{"formula": "SiC", "sg": "P63mc", "case": "interstitial Na at the C core of the Frank partial of vacancy type, 4H polytype, Burgers vector 1/4[0001], line along ⟨11-20⟩, fault plane (0001), lowest core structure found, one defect per 12.3 Å of line", "xc": "r²SCAN", "remark": "this method missed its lab check in Si; the clean core has a lower form, which was corrected for; the core shifts or is rebuilt, so it depends on the defects' spacing", "dislocation binding energy for a Fermi level 0.57 eV above the valence band maximum, positive if attractive [eV]": 4.05, "dislocation binding energy for a Fermi level 1.74 eV above the valence band maximum, positive if attractive [eV]": 4.56}
{"formula": "GaN", "sg": "P63mc", "case": "Ca on Ga's site at the perfect basal screw dislocation, Burgers vector 1/3⟨11-20⟩, line along ⟨11-20⟩, core structure: shuffle set, in the middle of a six-membered ring, one defect per 12.7 Å of line", "xc": "r²SCAN", "remark": "this method missed its lab check in Si", "dislocation binding energy for a Fermi level 0.16 eV above the valence band maximum, positive if attractive [eV]": 1.97, "dislocation binding energy for a Fermi level 2.15 eV above the valence band maximum, positive if attractive [eV]": 1.77}
{"formula": "AlN", "sg": "P63mc", "case": "Na on Al's site at the threading edge (a-type) dislocation, Burgers vector 1/3⟨11-20⟩, line along [0001], glide plane (1-100), core structure: 4 ring, one defect per 10.0 Å of line", "xc": "dielectric-dependent r2SCAN hybrid on r2SCAN geometries", "remark": "the same calculation in r2SCAN missed its lab check in Si; the clean core has a lower form, which was corrected for", "binding energy to the dislocation in charge state -2 (positive = attractive) [eV]": 3.22}
{"formula": "Rh (metallic rhodium)", "sg": "No. 225", "case": "Bi_Rh at the 1/2⟨110⟩ edge dislocation, 1/2⟨110⟩(111) slip system, dislocation line along ⟨112⟩, one defect every 9.3 Å along the dislocation", "xc": "r2SCAN on PBEsol geometries", "remark": "this method missed its lab check in other metals", "defect–dislocation interaction energy, with attraction counted as positive [eV]": 1.01}
{"formula": "Au (gold)", "sg": "No. 225", "case": "vanadium replacing gold at the 60-degree (1/2)⟨110⟩ dislocation, 1/2⟨110⟩(111) slip system, dislocation line along ⟨110⟩, one defect every 8.7 Å along the dislocation", "xc": "GGA-PBEsol", "remark": "the same calculation in r2SCAN missed its lab check in other metals; only the best place tried, as it's hardly bound or is repelled", "defect–dislocation interaction energy, with attraction counted as positive [eV]": 0.01}
{"formula": "GaAs (gallium(III) arsenide)", "sg": "No. 216", "case": "Cr substituting for Ga at the As core of the Lomer edge dislocation, Burgers vector 1/2⟨110⟩, line along ⟨110⟩, glide plane (001), core structure: 5/7 ring, one defect per 16.0 Å of line", "xc": "HSE06 on r2SCAN geometries", "remark": "the same calculation in r2SCAN missed its lab check in Si; may be much too strong, as the cell's other dislocations add to the shear; includes the potential of a charged line, which depends on the cell; the crystal between the cell's cores is strongly sheared", "dislocation binding energy for a Fermi level 0.28 eV above the valence band maximum, positive if attractive [eV]": 0.92, "dislocation binding energy for a Fermi level 0.69 eV above the valence band maximum, positive if attractive [eV]": 1.26}
{"formula": "W", "sg": "Im-3m", "case": "Re on W's site at the 1/2⟨111⟩ 71° mixed dislocation, Burgers vector 1/2⟨111⟩, line along ⟨111⟩, glide plane (110), one defect per 8.2 Å of line", "xc": "GGA-PBEsol", "remark": "the same calculation in r2SCAN missed its lab check", "defect–dislocation interaction energy, with attraction counted as positive [eV]": 0.49}
{"formula": "Al (aluminium)", "sg": "No. 225", "case": "gallium replacing aluminum at the 60-degree (1/2)⟨110⟩ dislocation, 1/2⟨110⟩(111) slip system, dislocation line along ⟨110⟩, one defect every 8.5 Å along the dislocation", "xc": "GGA-PBEsol", "remark": "the same calculation in r2SCAN missed its lab check", "defect–dislocation interaction energy, with attraction counted as positive [eV]": 0.08}
{"formula": "Nb", "sg": "Im-3m", "case": "V on Nb's site at the 1/2⟨111⟩ screw dislocation, Burgers vector 1/2⟨111⟩, line along ⟨111⟩, one defect per 8.5 Å of line", "xc": "r2SCAN on PBEsol geometries", "remark": "this method missed its lab check in other metals; relaxed with another moment than this method's", "defect–dislocation interaction energy, with attraction counted as positive [eV]": -0.02}
{"formula": "Ge (germanium)", "sg": "No. 227", "case": "B interstitial at the 90° Shockley partial dislocation, Burgers vector 1/6⟨112⟩, line along ⟨110⟩, glide plane (111), core structure: glide set, with the double-period reconstruction, one defect per 16.1 Å of line", "xc": "HSE06 on r2SCAN geometries", "remark": "the same calculation in r2SCAN missed its lab check in Si; the core shifts or is rebuilt, so it depends on the defects' spacing; an electronic state is unsure", "dislocation binding energy for a Fermi level 0.04 eV above the valence band maximum, positive if attractive [eV]": 1.97, "dislocation binding energy for a Fermi level 0.61 eV above the valence band maximum, positive if attractive [eV]": 2.76}
{"formula": "GaSb", "sg": "F-43m", "case": "Ga vacancy at the Ga core of the 30° Shockley partial, Burgers vector 1/6⟨112⟩, line along ⟨110⟩, glide plane (111), core structure: glide set, with its core atoms paired along the line, one defect per 17.3 Å of line", "xc": "r²SCAN", "remark": "this method missed its lab check in Si; includes the potential of a charged line, which depends on the cell", "E_b to the dislocation (E_b > 0 attractive), E_F at midgap, q_core = -1, q_bulk = -3 [eV]": 0.98, "binding energy to the dislocation in charge state -1 (positive = attractive) [eV]": 0.97}
{"formula": "C (carbon)", "sg": "No. 227", "case": "O interstitial at the 90° Shockley partial dislocation, Burgers vector 1/6⟨112⟩, line along ⟨110⟩, glide plane (111), core structure: glide set, with the double-period reconstruction, one defect per 10.1 Å of line", "xc": "r²SCAN", "remark": "this method missed its lab check in Si", "dislocation binding energy for a Fermi level 0.01 eV above the valence band maximum, positive if attractive [eV]": 5.88, "dislocation binding energy for a Fermi level 3.88 eV above the valence band maximum, positive if attractive [eV]": 5.88}
{"formula": "Si", "sg": "Fd-3m", "case": "Cd on Si's site at the perfect 60° dislocation, Burgers vector 1/2⟨110⟩, line along ⟨110⟩, glide plane (111), core structure: glide set, with a 5/7 ring and its core atoms paired along the line, one defect per 15.4 Å of line", "xc": "r²SCAN", "remark": "this method missed its lab check", "binding energy to the dislocation in charge state 0 (positive = attractive) [eV]": 1.31}
{"formula": "InP (indium(III) phosphide)", "sg": "No. 216", "case": "Be substituting for In at the P core of the full 60° dislocation, Burgers vector 1/2⟨110⟩, line along ⟨110⟩, glide plane (111), core structure: glide set, with a 5/7 ring and a single period, one defect per 16.7 Å of line", "xc": "r²SCAN", "remark": "this method missed its lab check in Si; includes the potential of a charged line, which depends on the cell", "E_b to the dislocation, attraction positive, E_F − E_VBM = 63% of E_g, q = +1 at the core and -1 in the bulk [eV]": 0.48, "binding energy to the dislocation in charge state -1 (positive = attractive) [eV]": 0.21}
{"formula": "BAs (boron monoarsenide)", "sg": "No. 216", "case": "Si_B at the As core of the 30° Shockley partial dislocation, Burgers vector 1/6⟨112⟩, line along ⟨110⟩, glide plane (111), core structure: glide set, with its core atoms paired along the line, one defect per 13.5 Å of line", "xc": "dielectric-dependent r2SCAN hybrid on r2SCAN geometries", "remark": "the same calculation in r2SCAN missed its lab check in Si; includes the potential of a charged line, which depends on the cell", "E_b to the dislocation (E_b > 0 attractive), E_F at midgap, q_core = -1, q_bulk = +1 [eV]": 0.91}
{"formula": "AlAs (aluminium arsenide)", "sg": "No. 216", "case": "S_As at the As core of the 90° Shockley partial dislocation, Burgers vector 1/6⟨112⟩, line along ⟨110⟩, glide plane (111), core structure: glide set, with the double-period reconstruction, one defect per 16.1 Å of line", "xc": "r²SCAN", "remark": "this method missed its lab check in Si; includes the potential of a charged line, which depends on the cell", "dislocation binding energy for a Fermi level 0.78 eV above the valence band maximum, positive if attractive [eV]": 0.84, "dislocation binding energy for a Fermi level 1.18 eV above the valence band maximum, positive if attractive [eV]": 2.19}
{"formula": "Ta (tantalum metal)", "sg": "No. 229", "case": "Ta-site Mg impurity at the mixed dislocation (b = 1/2⟨111⟩, character angle 71°), 1/2⟨111⟩(110) slip system, dislocation line along ⟨111⟩, one defect every 8.5 Å along the dislocation", "xc": "r2SCAN on PBEsol geometries", "remark": "this method missed its lab check", "defect–dislocation interaction energy, with attraction counted as positive [eV]": 0.24}
{"formula": "GaP (gallium(III) phosphide)", "sg": "No. 216", "case": "In replacing Ga at a full screw dislocation, Burgers vector 1/2⟨110⟩, line along ⟨110⟩, core structure: glide set, reconstructed with a double period, one defect per 15.4 Å of line", "xc": "r²SCAN", "remark": "this method missed its lab check in Si", "dislocation binding energy for a Fermi level 0.16 eV above the valence band maximum, positive if attractive [eV]": 0.33, "dislocation binding energy for a Fermi level 1.38 eV above the valence band maximum, positive if attractive [eV]": 0.43}
{"formula": "Pt (platinum)", "sg": "No. 225", "case": "Ag_Pt at the 1/2⟨110⟩ edge dislocation, 1/2⟨110⟩(111) slip system, dislocation line along ⟨112⟩, one defect every 9.6 Å along the dislocation", "xc": "r2SCAN on PBEsol geometries", "remark": "this method missed its lab check in other metals", "defect–dislocation interaction energy, with attraction counted as positive [eV]": 0.28}
{"formula": "CdTe (cadmium(II) telluride)", "sg": "No. 216", "case": "interstitial Na at the Cd core of the Frank partial of interstitial type, partial with b = 1/3⟨111⟩ bounding a (111) stacking fault, ξ ∥ ⟨110⟩, lowest-energy core of those found, 1 defect per 18.5 Å of line length", "xc": "HSE06 on r2SCAN geometries", "remark": "the same calculation in r2SCAN missed its lab check in Si; the core shifts or is rebuilt, so it depends on the defects' spacing; includes the potential of a charged line, which depends on the cell", "binding energy to the dislocation in charge state +1 (positive = attractive) [eV]": 0.50}
{"formula": "Ag (elemental silver)", "sg": "No. 225", "case": "He_i at the pure edge dislocation, b = (1/2)⟨110⟩,, 1/2⟨110⟩(111) slip system, dislocation line along ⟨112⟩, one defect every 9.9 Å along the dislocation", "xc": "r2SCAN on PBEsol geometries", "remark": "this method missed its lab check", "defect–dislocation interaction energy, with attraction counted as positive [eV]": 0.75}
{"formula": "Zr (zirconium)", "sg": "No. 194", "case": "cobalt on the zirconium site at the prism-plane a-type edge dislocation, b = 1/3⟨11-20⟩, line direction [0001], slip plane (1-100), one defect per 10.2 Å of dislocation line", "xc": "RPBE on PBEsol geometries", "remark": "the same calculation in r2SCAN missed its lab check in other metals", "defect–dislocation interaction energy, with attraction counted as positive [eV]": 1.46}